Simulation summary

* amorphous In-Ga oxide (In:Ga = 3:1), H atom (of a hydroxyl; nearest O at 0.979 and 2.14 Å; its O has In at 2.19 Å (which has 6 O), In at 2.24 Å (6 O), In at 2.48 Å (6 O)) at interstitial H (charge +1; as a hydroxyl; nearest metals In at 2.5 Å, In at 2.7 Å, In at 2.9 Å, In at 3.0 Å and In at 3.1 Å): LAK on r²SCAN geometries (remark: such values missed their lab check, which had only other elements; a learned potential made the glass) C_Q(²H) 0.258 MHz, η (EFG) 0.04
* adsorbed Sn3 cluster on otherwise adsorbate-free wurtzite ZnO(10-10), most stable configuration found, no reaction with the surface: DFT-PBEsol (remark: the same calculation in r2SCAN+rVV10 missed its lab check; the program warned about an electronic state) binding energy per atom relative to free atoms (positive = bound) 3.31 eV
* diamond (C), Mg<sub>C</sub>–Mg<sub>C</sub> complex, charge -2, atom: Mg with 9 C at 1.82 to 2.11 Å and 1 Mg at 2.12 Å, part of the defect: r²SCAN ΔSCF (remark: such values missed their lab check, which had only other elements; one k-point can split like atoms by about 0.3 eV; the frozen core may make Mg's shifts 10 to 20% too large) Mg 2p binding energy minus that of magnesium substituting for carbon in charge state -2 2.79 eV, Mg 2p BE shift due to initial-state effects, relative to the Mg-on-C defect at q = -2 2.71 eV, final-state contribution to the Mg 2p core-level shift relative to Mg on the C site in charge state -2 0.08 eV
* first intermediate in the aqueous cleavage of the Si-Ge bond of SiH-Ge at a corner of a ten-atom cage cut from silicon and capped with H, as on a (111) face, with Si elsewhere (a cluster model of SiGe) by F⁻, 3 further explicit waters, etchant at 1 mol/L, associative path; at this point: adduct: ωB97M-V/SMD//B3LYP-D4 Wiberg bond order between the central Si and the leaving Ge 0.71, partial charge on the central Si from IAO population analysis 0.42 e, IAO atomic charge on the departing Ge atom -0.12 e, Wiberg bond order of the new Si–F bond 0.29